First-principles data

A (1 0 0)-oriented surface of tetragonal TaV$_2$Co$_5$ intermetallic (I4/mmm) (3.6 Å thick layer) was studied in BEEF-vdW, where its density of states N(E) averaged over approximately E$_F$ ± 0.2 eV equals 1.318 states/eV per atom. Within HSE12s, the (010) surface of Ca2Cu2Ga (C2/c) (11.1 Å film) is found to have a density of states N(E) averaged over approximately E$_F$ ± 0.2 eV of 0.498 states/eV per atom. The (101) surface of Y3ScAg2 (P4/mmm) (17.0 Å film) was studied in r2SCAN+D3(BJ)-ATM, where its density of states N(E) averaged over approximately E$_F$ ± 0.2 eV equals 0.993 states/eV per atom. Within HSE06, rhombohedral CaPdCuZn intermetallic (R3m) is found to have a density of states N(E) averaged over approximately E$_F$ ± 0.2 eV of 0.341 states/eV per atom and a mean carrier speed at the Fermi energy of 9.429 10⁵ m/s. hexagonal YPtSn intermetallic (P$\bar{6}$2m) was studied in HSE06, where its density of states N(E) averaged over approximately E$_F$ ± 0.2 eV equals 0.255 states/eV per atom. Within rev-vdW-DF2, a (110) film of HfCu$_2$In intermetallic (thickness ~9 Å, Au replacing the outermost Cu atoms) is found to have a density of states N(E) averaged over approximately E$_F$ ± 0.2 eV of 0.603 states/eV per atom. A sheet of In2Sb2S3Te3 (Pm) (1 layer) was studied in LDA, where its density of states N(E) averaged over approximately E$_F$ ± 0.2 eV equals 0.307 states/eV per atom. The (100) surface of BaIrCu (C2/m) (15.9 Å film) was studied in MS1, where its density of states N(E) averaged over approximately E$_F$ ± 0.2 eV equals 0.464 states/eV per atom. Within LDA, the (10-10) surface of PdNiIn3 (P-3m1) (7.7 Å film) is found to have a density of states N(E) averaged over approximately E$_F$ ± 0.2 eV of 0.456 states/eV per atom. Within HSE06, a (1 1 0)-oriented surface of tetragonal RuCo$_2$Al$_3$ intermetallic (P4/mmm) (4.1 Å thick layer) (remark: doubtful: the cells may be in different spin or electronic states, so their differences needn't come from the stated change) is found to have a density of states N(E) averaged over approximately E$_F$ ± 0.2 eV of 0.292 states/eV per atom. A (010) film of barium silver nitride (Ba$_4$Ag$_2$N) (about 12 Å thick, orientation given in the ordered crystal's axes, with strontium in place of the outermost barium) was studied in HSE06, where its density of states N(E) averaged over approximately E$_F$ ± 0.2 eV equals 0.679 states/eV per atom. A (10$\bar{1}$0)-oriented surface of hexagonal LaNi$_2$Ga intermetallic (P6$_3$/mmc) (14.4 Å thick layer) was studied in HSEsol, where its density of states N(E) averaged over approximately E$_F$ ± 0.2 eV equals 0.514 states/eV per atom.